crystal, system, functional, remark, Mg···O separation of the attacked centre and the leaving atom [Å], Mg–O_mol distance at the attacked Mg [Å], O(molecule)–H(transferred) distance [Å], r(leaving O···transferred H) [Å]
a-CaMgSi2O6, "reaction Mg-O + H2O → Mg-OH + H-O of one molecule with one Mg-O bond, at one 2.01 Å bond picked as typical, with the attacked Mg bonded to 6 O, and the leaving O to 1 Si, 2 Mg and 1 Ca at angles of 100°, 110° and 126° to the bond, in the product", r²SCAN+rVV10, a learned potential made the glass; other bonds change too; the attacked bond doesn't fully break, 2.04, 1.97, 3.54, 1.01